Computed values

Calculations on ferroelectric NaNO2 with DFT-r2SCAN yield a highest zone-centre mode frequency (LO/TO splitting included) of 1382 cm⁻¹.

With r²SCAN+D4, we obtain for Ruddlesden-Popper Sr2TiO4 (space group I4/mmm) a highest zone-centre mode frequency (LO/TO splitting included) of 734 cm⁻¹.

Calculations on Ti3GeC2 (space group P63/mmc) with DFT (LDA) (remark: the same as without the splitting, since it is a metal in LDA) yield a highest zone-centre mode frequency (LO/TO splitting included) of 692 cm⁻¹.

With PBEsol, harmonic, on the crystal relaxed again in that, we obtain for YVO4 (yttrium vanadium oxide) (space group I41/amd, tetragonal) a highest zone-centre mode frequency (LO/TO splitting included) of 952 cm⁻¹.

With BLYP, we obtain for spinel ZnCo2O4 a highest zone-centre mode frequency (LO/TO splitting included) of 657 cm⁻¹.

Calculations on YAG (Y3Al5O12) (space group Ia-3d, cubic) with revPBE+D3 yield a highest zone-centre mode frequency (LO/TO splitting included) of 852 cm⁻¹.

In experiments on InP (F-43m), the zone-centre LO phonon is 345 cm⁻¹ (zincblende). With DFT-PBE, we obtain for zinc-blende InP (space group F-43m, cubic) a highest zone-centre mode frequency (LO/TO splitting included) of 320 cm⁻¹ and an ω_LO(Γ) of 320 cm⁻¹.

In the lab, BaSe (Fm-3m) shows a zone-centre LO phonon of 156 cm⁻¹. Calculations on rock-salt BaSe (space group Fm-3m) with revPBE+D3 yield a highest zone-centre mode frequency (LO/TO splitting included) of 172 cm⁻¹ and an ω_LO(Γ) of 172 cm⁻¹.

With BLYP, we obtain for NdVO4 (space group I41/amd) a highest zone-centre mode frequency (LO/TO splitting included) of 896 cm⁻¹.

Calculations on orthorhombic MoO3 with PBEsol, harmonic, on the crystal relaxed again in that (remark: relaxed again to an a axis 13% longer than its ground state's) yield a highest zone-centre mode frequency (LO/TO splitting included) of 1039 cm⁻¹.

With r²SCAN+U, we obtain for cubic perovskite RbCoF3 (remark: with HSE06's ε∞) a highest zone-centre mode frequency (LO/TO splitting included) of 477 cm⁻¹.

With r²SCAN+D4, we obtain for xenotime ErPO4 a highest zone-centre mode frequency (LO/TO splitting included) of 1197 cm⁻¹.

With r²SCANh, we obtain for 2H-WSe2 a highest zone-centre mode frequency (LO/TO splitting included) of 315 cm⁻¹.

Calculations on tarapacaite (K2CrO4) with r²SCAN+D4 yield a highest zone-centre mode frequency (LO/TO splitting included) of 993 cm⁻¹.

Calculations on LiYF4 (space group I41/a) with DFT-HSE06 yield a highest zone-centre mode frequency (LO/TO splitting included) of 575 cm⁻¹.

When PbS (Fm-3m) is measured, the zone-centre LO phonon is 212 cm⁻¹ (cubic). Calculations on galena (PbS) (space group Fm-3m, cubic) with revPBE+D3 yield a highest zone-centre mode frequency (LO/TO splitting included) of 217 cm⁻¹ and an ω_LO(Γ) of 217 cm⁻¹.

With DFT (LDA), we obtain for Cu2ZnSnSe4 (space group I-42m) (remark: the same as without the splitting, since it is a metal in LDA) a highest zone-centre mode frequency (LO/TO splitting included) of 230 cm⁻¹.

With DFT-HSE06, we obtain for bismuthinite (Bi2S3) a highest zone-centre mode frequency (LO/TO splitting included) of 315 cm⁻¹.

With BLYP, we obtain for cubic double perovskite Ba2MgWO6 a highest zone-centre mode frequency (LO/TO splitting included) of 753 cm⁻¹.

In experiments on AgF (Fm-3m), the zone-centre LO phonon is 9.6 THz, or 320 cm⁻¹ (NaCl structure). Calculations on rock-salt AgF with HSEsol yield a highest zone-centre mode frequency (LO/TO splitting included) of 305 cm⁻¹ and an ω_LO(Γ) of 305 cm⁻¹.

When RbBr (Fm-3m) is measured, the zone-centre LO phonon is 127 cm⁻¹ (infrared reflectivity oscillator fit). Calculations on rock-salt RbBr (space group Fm-3m, cubic) with r²SCAN0 yield a highest zone-centre mode frequency (LO/TO splitting included) of 126 cm⁻¹ and an ω_LO(Γ) of 126 cm⁻¹.

Calculations on 211 MAX phase Nb2AlC with r²SCAN+D3 (remark: the same as without the splitting, since it is a metal in r²SCAN+D3) yield a highest zone-centre mode frequency (LO/TO splitting included) of 643 cm⁻¹.

With DFT-r2SCAN, we obtain for BiMnO3 (space group C2/c) (remark: the same as without the splitting, since it is a metal in r²SCAN) a highest zone-centre mode frequency (LO/TO splitting included) of 549 cm⁻¹.

In the lab, LiCl (Fm-3m) shows a zone-centre LO phonon of 398 cm⁻¹ (NaCl type, infrared reflectivity oscillator fit). Calculations on rock-salt LiCl (space group Fm-3m, cubic) with HSE06+D3 yield a highest zone-centre mode frequency (LO/TO splitting included) of 423 cm⁻¹ and an ω_LO(Γ) of 423 cm⁻¹.

As measured, NaBr (Fm-3m) has a zone-centre LO phonon of 201 cm⁻¹ (at 77 or 295 K). Calculations on rock-salt NaBr (space group Fm-3m, cubic) with r²SCANh yield a highest zone-centre mode frequency (LO/TO splitting included) of 208 cm⁻¹ and an ω_LO(Γ) of 208 cm⁻¹.

Calculations on cubic SrTiO3 with DFT-HSE06 yield a highest zone-centre mode frequency (LO/TO splitting included) of 782 cm⁻¹.

With HSE06+D3, we obtain for spinel ZnCr2S4 (remark: D3 may have made this false) a highest zone-centre mode frequency (LO/TO splitting included) of 413 cm⁻¹.

With DFT-HSE06, we obtain for Aurivillius-phase SrBi2Nb2O9 (space group Cmc21, orthorhombic) a highest zone-centre mode frequency (LO/TO splitting included) of 904 cm⁻¹.

In the lab, CdTe (F-43m) shows a zone-centre LO phonon of 169 cm⁻¹ (zincblende). With r²SCAN+D4, we obtain for cubic CdTe a highest zone-centre mode frequency (LO/TO splitting included) of 165 cm⁻¹ and an ω_LO(Γ) of 165 cm⁻¹.

Calculations on chalcopyrite CuGaS2 (space group I-42d, tetragonal) with r²SCANh yield a highest zone-centre mode frequency (LO/TO splitting included) of 399 cm⁻¹.

Calculations on MnWO4 (manganese tungsten oxide) (space group P2/c, monoclinic) with r²SCAN+U (remark: with HSE06's ε∞) yield a highest zone-centre mode frequency (LO/TO splitting included) of 887 cm⁻¹.

Experiment gives C (Fd-3m) a zone-centre LO phonon of 39.96 THz (diamond). Calculations on C (space group Fd-3m) with HSEsol yield a highest zone-centre mode frequency (LO/TO splitting included) of 1382 cm⁻¹.